First-principles data

Crystal & Space group & Case & Theory & Remark & m_e* [m_e] \\
\hline
Hf3GeO8 & Amm2, no. 38 & - & PBEsol & - & 0.60 \\
SrAl2TiO6 & R32, no. 155 & at 3 GPa & PBEsol & doubtful & 1.76 \\